First-principles data

crystal  space group  system  functional  remark  result
amorphous InGaZnO_x (In/Ga/Zn molar ratio 1/1/4)  -  In atom (neighbours O at 2.07, 2.12, 2.13, 2.16 and 2.29 Å; nearest metal Zn at 3.11 Å; 5.38 Å from the defect) at an O vacancy holding one H (charge 0; as H on metal; the missing O was bonded to 2 Ga and 2 Zn; nearest metals Zn at 1.4 Å, Ga at 1.9 Å, Ga at 2.3 Å, Zn at 2.6 Å and Zn at 3.0 Å)  HSE06 on r2SCAN geometries  a learned potential made the glass; this form is never the stable one in HSE06  s contribution to the local spin moment in the PAW sphere -0.001 electrons; α minus β p-electron population in the atom's PAW sphere -0.002 electrons; d-projected spin population within the atomic PAW sphere 0.000 electrons
MoHO2Cl(ads) → MoO2Cl(ads) + H(ads) on the Mo(110) surface  -  -  rev-vdW-DF2  the barrier may be too low, as DFT didn't follow the whole path  stretched Mo-H bond length in the TS geometry (bond breaking) 2.32 Å; ν‡ (magnitude of the imaginary frequency, fixed slab) 359 cm-1; net Bader charge of the adsorbate at the transition state -2.40 e; ZPE correction to the forward barrier -0.06 eV
(0001) face of beta-Si3N4 carrying 6.0 NH2 sites and 6.0 NH sites per nm²  -  band of the C-C stretch of CH bonded to two C and Hf (mixed with the bend of CH bonded to two C and Hf; the highest in wavenumber of 3 such; one mode per cell) at the reacting site after the step N-H* + Hf(MeCp)2Me(OMe) → N-Hf(MeCp)2(OMe)* + CH4, cell area 1.5 nm²  PBEsol  not checked against measurements; the product may have lower forms; rough, from few k-points  absolute IR intensity A per cell (E ∥ surface, both directions summed) 3.5 km/mol
zinc-blende GaAs  F-43m  interstitial O, charge 0, C1 symmetry, local vibrational mode: the highest of 2, an asymmetric As-O-Ga stretch  r2SCAN  -  fraction of the mode's kinetic energy localized on the defect's O atom 0.91; normalized kinetic energy distribution (KED) weight in the mode for a neighboring As atom 1.76 Å away from the defect's O 0.07; squared amplitude of the normalized mass-weighted eigenvector on a Ga atom 1.82 Å from the defect O 0.03; vibration angle of the defect's O atom from a ⟨111⟩ direction 4 degrees
SiO2 with an amorphous structure  -  reaction Si-O + CH3OH → Si-OCH3 + H-O of one molecule with one Si-O bond, for one 1.63 Å Si–O bond chosen for its low-energy transition state, attacked Si coordinated by 4 O, leaving O by 2 Si, Si–O–Si angle 125°  transition-state theory on r2SCAN+rVV10  not checked against measurements; a learned potential made the glass; no tunnelling or back reaction  log10 prefactor (s⁻¹, incl. ZPE term, 900 °C) 13.3
D513 Cu2Al3(11-20) with a flat, clean surface  -  primitive surface cell  r2SCAN  -  surface interlayer relaxation Δd12/d0 (negative for contraction) 1.3 %
anion dissociation (NbF4(NCO)⁻ → NbF3(NCO) + F⁻, gas phase)  -  -  ωB97M-V//ωB97X-D3(BJ)  not checked against measurements  dissociation energy (T = 0 K) 4.24 eV
Nb5Ge3  I4/mcm, No. 140  r2SCAN-relaxed structure  r2SCAN + Boltzmann transport with a constant mean free path  this method missed its lab check; the bands' parts of the mean Hall coefficient nearly cancel, so unequal scattering could change even its sign  low-field Hall coefficient R0 for H ∥ a at T = 295 K -4.49 ×10⁻¹⁰ m³/C; normal Hall coefficient at 295 K in a weak magnetic field parallel to c (negative for n-type conduction) -3.25 ×10⁻¹⁰ m³/C; direction-averaged initial slope dρ_H/dB of the ordinary Hall resistivity at 295 K (negative if electron-like) -4.08 ×10⁻¹⁰ m³/C
gaseous TeCl(OMe)  -  name: chloro(methoxo)tellurium  r2SCAN-D4//ωB97X-D3(BJ)  not checked against measurements  vertical IP 8.35 eV; adiabatic ionisation energy 8.15 eV; VEA 0.54 eV; adiabatic EA 2.08 eV; vertical detachment energy of the anion 3.06 eV
NH2N(ads) → NHN(ads) + H(ads) on the Cu(111) surface  -  -  rev-vdW-DF2  not checked against measurements  surface reaction energy ΔE, each adsorbate in its own cell 0.49 eV
SiCl2(CH3)2 on Ru(0001)  -  -  detailed balance with unit sticking on rev-vdW-DF2  this method missed its lab check on binding energies  desorption rate constant at 200 °C, log10(k/s⁻¹) 9.4; desorption rate constant at 300 °C, log10(k/s⁻¹) 10.6; desorption rate constant at 400 °C, log10(k/s⁻¹) 11.3
the gas-phase ion-pair formation e⁻ + InH3 → InH2⁺ + H⁻ + e⁻  -  -  CCSD(T)//ωB97X-D3(BJ)  not checked against measurements  thermodynamic threshold energy at 0 K 9.00 eV
amorphous Al2O3 with 7.2 OH per nm²  -  Mo(CO)6 adsorbed on a full inhibitor layer of (dimethylamino)trimethylsilane (bound by SiMe3(NMe2) + H* → SiC3H9* + C2H7N; 2.7 per nm²), less one molecule per cell,, 1.11 nm² cell  transition-state theory on rev-vdW-DF2//r2SCAN+rVV10  not checked against measurements; one patch of a glass that a learned potential made; the slab has a lower form; with estimated vibrations  Arrhenius activation energy of molecular desorption at 250 °C 0.38 eV; log10 of the rate constant for non-dissociative desorption in s⁻¹ at 150 °C 11.8; log10 of the rate constant for non-dissociative desorption in s⁻¹ at 250 °C 12.7
gaseous AsBr3  -  name: arsenic tribromide  binary-encounter-Bethe (BEB) theory on Hartree-Fock orbitals with an ωB97M-V threshold  not checked against measurements  maximum total electron ionization cross section σ_max 15.0 Å²; peak position of the electron-impact ionization cross section 62 eV
CHCHCHCCHCHC(ads) → CCHCHCCHCHC(ads) + H(ads) on the Rh(211) surface  -  -  harmonic transition-state theory on RPBE//rev-vdW-DF2  -  200 °C forward rate constant, log10(k/s⁻¹) 12.7; 300 °C forward rate constant, log10(k/s⁻¹) 12.8; 400 °C forward rate constant, log10(k/s⁻¹) 12.9; log10 of the reverse rate coefficient in s⁻¹ per surface site at 300 °C, for unit coverages of the reacting species 7.0
Si–C scission (cluster: Si(CH3)2(OH)-CH3, model for: low-k OSG, etchant: HF, solvent: water)  -  dissociative route in 1 M etchant with 3 extra explicit solvent waters  ωB97M-V/SMD//B3LYP-D4  this method missed its lab check  relative Gibbs energy of the pre-reactive complex (25 °C, separated reactants as zero) 22.1 kJ/mol; Gibbs energy of the first transition state relative to the separated reactants (Si-C breaks and H transfer, 25 °C) 158.0 kJ/mol; free energy of the bond-cleaved intermediate (no replacement group bound) with respect to the isolated reactants at 25 °C 113.3 kJ/mol; G_rel(TS2) at 25 °C (Si–F bond making, isolated reactants = 0) 137.9 kJ/mol; free energy of the product complex with respect to the isolated reactants at 25 °C -101.4 kJ/mol
reaction Mo((CH3)3CN)* → Mo* + (CH3)3CN* on Mo/Si-terminated tetragonal MoSi2(110)  -  -  harmonic transition-state theory on rev-vdW-DF2  this method missed its lab check on barriers; the saddle is mainly another motion than the bond's breaking  200 °C forward rate constant, log10(k/s⁻¹) 8.3; 300 °C forward rate constant, log10(k/s⁻¹) 8.9; 400 °C forward rate constant, log10(k/s⁻¹) 9.3; log10 of the reverse rate coefficient in s⁻¹ per surface site at 300 °C, for unit coverages of the reacting species 7.7
gas-phase oxidative addition Mo(CH2CHCH2)Cp(CO) + SiH2Cl2 → MoH(CH2CHCH2)(SiHCl2)Cp(CO)  -  -  ωB97X-D3(BJ)  -  molar entropy of the transition structure for elementary step 2 of 2 on the singlet PES relative to the separated reactants (298 K, 1 bar) -177.1 J/(mol K); ΔZPE‡ relative to separated reactants (singlet path, step 2 of 2) 3.6 kJ/mol
aqueous conversion of [Hg(C2H7NO)(H2O)3]²⁺ (roughly trigonal bipyramidal, singlet, ligand bound by 1 alcohol OH and 1 amine N, protonated at coordinated alcohol O) to [Hg(C2H7NO)(H2O)4]²⁺ (square pyramidal, singlet, ligand bound by 1 amine N, protonated at alcohol O)  -  balanced by liquid water; ligand, in any protonation state: ethanolamine  r2SCAN-D4/SMD//B3LYP-D4 with no outer waters  not checked against measurements  standard Gibbs energy change at 25 °C 6.5 kJ/mol
an O vacancy with added 2 F near the interface of amorphous Al2O3 on amorphous InGaZn4O7  -  0.7 Å into the amorphous Al2O3 from interface 1  HISS  one site in one model; includes a wider rearrangement of the stack; a lower structure may be missing; not checked against measurements  total binding energy with respect to 2 isolated F atoms (positive = stable), Fermi level at the a-InGaZn4O7 valence band edge 3.12 eV; total energy gain from adding 2 free F atoms, with the Fermi level in the middle of the gap of amorphous InGaZn4O7 6.51 eV; total binding energy with respect to 2 isolated F atoms (positive = stable), Fermi level at the a-InGaZn4O7 conduction band edge 9.91 eV
free-electron attachment to gas-phase Fe(C6H6) producing the atomic iron anion and neutral C6H6  -  -  CCSD(T)//ωB97X-D3(BJ)  not checked against measurements; some of this molecule's thresholds have a large triples correction  thermodynamic threshold energy at 0 K 0.89 eV
solid Ga(py)I3  -  P-1 molecular crystal with 2 formula units in the primitive unit cell  r2SCAN+rVV10//rev-vdW-DF2  the same calculation in rev-vdW-DF2 missed its lab check on differences between like compounds  magnitude of the static lattice energy (vibrations neglected) 118.9 kJ/mol; enthalpy of sublimation at 298 K 113.7 kJ/mol
4H-polytype SiC, (0001) surface with bilayer steps, remaining dangling bonds terminated by H  -  reaction Br* + H* → HBr(g) (recombinative desorption) at an atom of a step's edge and a top atom bonded to it (C-Br and Si-H), 2.62 nm² surface cell  rev-vdW-DF2//r2SCAN+rVV10  r2SCAN+rVV10 missed its lab check on barriers; a spin crossing wasn't calculated; a structure isn't fully relaxed; its electronic state is in doubt  activation energy barrier (Ea) 2.20 eV
gas-phase ion-pair formation e⁻ + tBu-amd → CH3CNC(CH3)3⁺ + NtBu⁻ + e⁻  -  parent molecule: the neutral radical of the N,N'-di-tert-butylacetamidinato ligand  ωB97M-V//ωB97X-D3(BJ)  not checked against measurements  thermodynamic threshold energy at 0 K 8.14 eV